Simulation summary

Task: estimate the LC-ωPBE-D3(BJ)/SMD//B3LYP-D4 result for attack by H<sub>2</sub>O<sub>2</sub>, with retention of its O–O bond, that ruptures the Mo–O bond of a MoO<sub>2</sub>(OH)-OMoO<sub>2</sub>OH cluster representing MoO<sub>3</sub> in aqueous medium (3 further explicit waters, etchant at 1 mol/L, a path on which the metal first binds the new group) (remark: this method missed its lab check; the metal has fewer neighbors than in many solids, so may react far more easily than its film; the metal may hold too few waters; ωB97M-V's barriers on metals are below measured ones; forms with a further bridge, which can be much lower, were left out).
Answer: largest free energy barrier at 25 °C measured from the reactants or any preceding minimum 52.4 kJ/mol and log₁₀(k<sub>TST</sub>/s⁻¹) per bond (25 °C, [etchant] = 1 M) 3.6

Q: What does PBEsol give for the band of the Si-O stretch of OH bonded to Si (mixed with the motion of the slab's own bonds; one mode per cell) at the reacting site before the step O-H* + SiMe3(OEt) → O-SiMe3* + EtOH on amorphous SiO2 with 4.1 OH per nm² (1.5 nm² cell) (remark: not checked against measurements; one small patch, and a learned potential made the glass; less sure, as it couples to atoms that were held)?
A: The IR intensity per cell from the dynamic dipole normal to the surface is 5.9 km/mol.

Task: estimate the rev-vdW-DF2//r2SCAN+rVV10 result for the reaction SiH4(g) + H* → SiH3* + H2(g) (exchange with a surface group; the molecule's Si atom gives one of its own H atoms to the leaving group, and takes the surface's) at a surface Si atom on 4H-SiC (0001) surface with all dangling bonds capped by H (0.98 nm² cell) (remark: not checked against measurements).
Answer: E<sub>ads</sub> before reaction (negative = bound) -0.14 eV, overall reaction energy, from separated reactants to separated products 1.69 eV, reaction energy excluding product desorption (separated reactants to adsorbed products) 1.64 eV and ΔE<sub>des</sub> of the gaseous product 0.04 eV

Task: estimate the PBEsol + Boltzmann transport with a constant relaxation time result for CaRh2B2 (space group Fddd) (r2SCAN structure, axes a < b < c) (remark: the same calculation in r2SCAN missed its lab check on Hall coefficients for a constant mean free path).
Answer: ordinary Hall coefficient R<sub>0</sub> at 295 K in a weak field parallel to a (negative for electron-like carriers) 15.2 ×10⁻¹⁰ m³/C, ordinary R<sub>H</sub> at 295 K (H ∥ b, low-field limit, negative if electron-like) 3.03 ×10⁻¹⁰ m³/C, ordinary weak-field Hall coefficient at 295 K with the field along the c axis (negative for electron-like carriers) -7.09 ×10⁻¹⁰ m³/C and direction-averaged ordinary low-field Hall coefficient R<sub>H</sub> at 295 K (negative for electrons) 3.73 ×10⁻¹⁰ m³/C

Task: estimate the optB88-vdW//rev-vdW-DF2 result for the CH<sub>3</sub>C(CH<sub>2</sub>)NH<sub>2</sub>/Rh(111) adsorption system (remark: the same calculation in rev-vdW-DF2 missed its lab check).
Answer: adsorption energy, with more negative values meaning stronger binding -1.86 eV and reaction energy to form it from the gases CH<sub>4</sub>, NH<sub>3</sub> and H<sub>2</sub> 1.36 eV

Task: estimate the ωB97M-V//PBE0-D3(BJ) result for the gas-phase reaction HfCp(NEt2)3 → HfCp(NEt2)2 + NEt2 (remark: not checked against measurements).
Answer: bond dissociation energy at 298 K (as an enthalpy) 372.7 kJ/mol, G(products) − G(reactants) at 298 K and 1 bar 306 kJ/mol, G(products) − G(reactants) at 500 K and 1 bar 261 kJ/mol and G(products) − G(reactants) at 700 K and 1 bar 217 kJ/mol

Q: What does PBEsol ΔSCF on r2SCAN+rVV10 geometries give for an N atom (bonded to 2 C and Si, and to Zn of the surface) of intact adsorbed SiMe3(NMe2) on InGaZnO<sub>4</sub> (amorphous, bare surface) (coverage 0.86 per nm²) (remark: not checked against measurements; one small patch, and a learned potential made the glass)?
A: The N 1s CLS (reference: N bonded to 2 C and 1 Si in gaseous TMSDMA) is 1.51 eV.

Q: What does RPBE give for interstitial C at the asymmetric 53° grain boundary (12 -10 -2 3)/(-4 -6 10 13) in hcp Ru (site ranked 50 of 123 from the most stable by a learned potential, 0.77 solute atoms per nm²) (remark: not checked against measurements)?
A: The energy change on moving the solute from its most stable site in bulk Ru to this site (negative if bound) is -0.35 eV.

Q: What does transition-state theory on HSE06-D3(BJ)//r2SCAN+rVV10 with a ωB97M-V cluster correction give for the etch step (*Si)2(*SiH)SiBr + HF(g) → (*Si)2SiBrF + *SiH2 (HF breaking the Si-Si dimer bond) on Si(100)-(2×1):H with one H per dimer atom (1.18 nm² cell) (remark: r2SCAN+rVV10 missed its lab check on barriers)?
A: The log10 of the forward rate per vacant site (s⁻¹) from the gas at a reactant partial pressure of 1 Torr and 25 °C is -22.2, the log10 of the forward rate per vacant site (s⁻¹) from the gas at a reactant partial pressure of 1 Torr and 250 °C is -11.3, the log10 of the forward rate per vacant site (s⁻¹) from the gas at a reactant partial pressure of 1 Torr and 600 °C is -5.4, the log10 of the elementary-step rate constant in s⁻¹ from the adsorbed state at T = 25 °C is -16.9 and the log10 of the elementary-step rate constant in s⁻¹ from the adsorbed state at T = 250 °C is -4.3.

Q: What does r2SCAN-D4/SMD//B3LYP-D4 with no outer waters give for the aqueous conversion of [NbO(OH)(H2O)4]²⁺ (distorted octahedral, singlet) to [Nb(OH)3(H2O)3]²⁺ (octahedral, singlet) (balanced by liquid water) (remark: not checked against measurements)?
A: The standard free energy change ΔG° at 25 °C is -3.0 kJ/mol.

Task: estimate the r2SCAN result for O segregated to the Σ75 (3 -4 0)/(2 -11 10) asymmetric grain boundary (52.2°) in fcc Cu (lowest arrangement found, 4.17 solute atoms per nm²) (remark: not checked against measurements; the solute changed the boundary's structure).
Answer: segregation energy from its most stable site in bulk Cu, mean per solute atom (negative if bound) -1.32 eV

Task: estimate the HISS result for regular O atom near the a-Al<sub>2</sub>O<sub>3</sub>/a-InGaZn<sub>4</sub>O<sub>7</sub> interface (6.4 Å into the amorphous InGaZn4O7 from interface 1, total charge +1, reaction: O-H → H on another O, sought towards the channel's middle) (remark: one path at one site in one model; not checked against measurements).
Answer: forward activation energy 0.60 eV

Q: What does r2SCAN give for wurtzite GaN with 33.3% In on the cation sublattice ((0001) film at +1% biaxial strain, one quasi-random Ga32In16N48 cell, single domain) (remark: the same calculation in r2SCAN+rVV10 missed its lab check)?
A: The out-of-plane d<sub>33</sub>,f of a substrate-clamped film is 3.44 pm/V.

Q: What does r2SCAN + Landauer transport give for interstitial O at the asymmetric 31° grain boundary (-5 -3 4)/(-3 2 1) in θ-CuAl2 (site ranked 2 of 88 from the most stable by a learned potential, 0.91 solute atoms per nm²) (remark: this method missed its lab check on pure metals' clean boundaries)?
A: The excess specific resistance relative to the clean boundary is 0.061 fΩ m², the resistance-area product is 1.06 fΩ m², the 1 − T̄ for electrons incident from the (-5 -3 4) grain (T̄ = mean transmission probability) is 50.9 %, the 1 − T̄ for electrons incident from the (-3 2 1) grain (T̄ = mean transmission probability) is 49.3 % and the G/A (Landauer) is 0.4726 ×10¹⁵ S/m².

Task: estimate the LAK on r2SCAN geometries result for a Zn atom (bonded to 4 O; 3.15 Å from the defect) at interstitial H (charge +1; as a hydroxyl; nearest metals Ga at 2.3 Å, Zn at 2.7 Å, In at 2.7 Å, Ga at 2.9 Å and In at 2.9 Å) in amorphous In-Ga-Zn-O (In:Ga:Zn = 1:3:2) (remark: such values missed their lab check; a learned potential made the glass).
Answer: ⁶⁷Zn quadrupole coupling C_Q (eQV_zz/h) -20.3 MHz

Q: What does CCSD(T)//ωB97X-D3(BJ) give for gas-phase ligand exchange between TiCl<sub>4</sub> and AlH(CH<sub>3</sub>)<sub>2</sub> to form TiHCl<sub>3</sub> and Al(CH<sub>3</sub>)<sub>2</sub>Cl (remark: not checked against measurements)?
A: The H(products) − H(reactants) at 298 K is 0.1 kJ/mol.